Simulation summary

r²SCAN-D4/SMD//B3LYP-D4 predicts that the aqueous cleavage of the Ti-O bond of Ti(OH)3-OTi(OH)3 (a cluster model of TiO2) by F⁻ (1 further explicit water, etchant at 1 mol/L, a path on which the metal first binds the new group) (remark: this method missed its lab check; the change with temperature is unreliable; the metal has fewer neighbors than in many solids, so may react far more easily than its film; the metal may hold too few waters; with so few waters the barrier may be far off; ωB97M-V's barriers on metals are below measured ones; forms with a further bridge, which can be much lower, were left out) has a log₁₀(k_TST/s⁻¹) per bond (80 °C, [etchant] = 1 M) of 6.6. r2SCAN predicts that an O atom (bonded to 3 In and 1 Ga; 2.41 Å from the defect) at an O vacancy holding two H (charge 0; as two H on metals; the missing O was bonded to 1 In and 2 Ga; nearest metals Ga at 2.0 Å, Ga at 2.1 Å, In at 2.4 Å, In at 2.9 Å and Ga at 3.6 Å) in In-Ga-O in the amorphous phase (In:Ga at. ratio 2:1) (remark: such values missed their lab check; a learned potential made the glass) has a ¹⁷O quadrupolar coupling constant C_Q of -2.43 MHz and an asymmetry parameter η of the electric field gradient tensor of 0.72. HSE06 on r²SCAN geometries gives an O atom (bonded to 1 In and 2 Ga; 2.90 Å from the defect) at an O vacancy (charge 0; the missing O was bonded to 2 Ga and 1 Zn; nearest metals Ga at 1.5 Å, Zn at 1.8 Å, In at 2.5 Å, Ga at 3.0 Å and Zn at 3.2 Å) in amorphous In-Ga-Zn-O (In:Ga:Zn = 2:3:1) (remark: such values missed their lab check; a learned potential made the glass) a ¹⁷O quadrupolar coupling constant C_Q of 6.06 MHz. r2SCAN gives Fe on an interstitial site at the Shockley partial with a 90° angle between Burgers vector and dislocation line in Ge (germanium) in #227 (Burgers vector 1/6⟨112⟩, line along ⟨110⟩, glide plane (111), core structure: glide set, with the double-period reconstruction, one defect per 16.1 Å of line) a shortest bond length of Fe at the dislocation core in the +1 charge state of 2.40 Å, a Löwdin atomic charge of Fe at the dislocation core (defect charge state +1) of 0.82 e, a m_Hirshfeld(Fe) at the dislocation core, q = +1 of 2.67 μB, a distance of the lowest-energy site from the dislocation core centre, charge state +1 of 1.6 Å and a ΔV/V (Voronoi) of its most favorable site in the clean core (q = +1) of 4.2 %. transition-state theory on PBEsol with r²SCAN+rVV10's prefactor predicts that a germanium adatom on magnesium (0001) (remark: the same calculation in r2SCAN+rVV10 missed its lab check on barriers; only a scale, as the barrier is under 3 kT) has a surface-diffusion hop rate per path, lowest-barrier direction, 250 °C of 2.4e+11 s⁻¹ and a surface-diffusion hop rate per path, lowest-barrier direction, 400 °C of 4e+11 s⁻¹. RPBE//rev-vdW-DF2 gives the elementary step Si2H6(ads) + F(ads) → SiH3SiH2(ads) + HF(ads) on tetragonal MoSi2(110) (Mo/Si termination) (remark: not checked against measurements; an adsorbate has partly split) a reaction energy E_rxn, non-interacting separate adsorbates of 0.62 eV. PBEsol gives the band of the bend of OH bonded to two Hf (mixed with the symmetric Hf-O stretch of OH bonded to two Hf; the 6th highest in wavenumber of 6 such; one mode per cell) at the reacting site after the step O-H* + TaCl5 → O-TaCl4* + HCl on hydroxylated monoclinic HfO2(-111), with 2.3 terminal OH and 2.3 bridging OH per nm² (1.3 nm² cell) (remark: not checked against measurements; the product may have lower forms; less sure, as it couples to atoms that were held; rough, from few k-points) a total in-plane IR intensity per cell (both components added) of 78 km/mol. LAK with a full core hole on r²SCAN geometries predicts that an O atom (neighbours Zn at 1.97 Å (which has 4 O), In at 2.14 Å (5 O), Zn at 2.20 Å (4 O), In at 2.29 Å (6 O)) in amorphous In-Ga-Zn-O (In:Ga:Zn = 2:1:3) (undefected host, quenched structure no. 4, broadening width 1 eV, energies corrected to reproduce the experimental peak in ZnO) (remark: such values missed their lab check; a learned potential made the glass) has an oxygen K-edge XAS onset (0.25 Mb cross-section threshold) of 531.11 eV, a center of gravity of the O K-edge absorption from 528 to 548 eV of 537.99 eV, an O K-edge NEXAFS peak position (1st of 4) of 533.0 eV, an energy of the 2nd of 4 peaks in the O K-edge XANES of 534.6 eV, an O K-edge XANES peak position (peak 3 of 4) of 536.7 eV and a photon energy of the 4th of 4 absorption maxima at the oxygen K edge of 538.2 eV.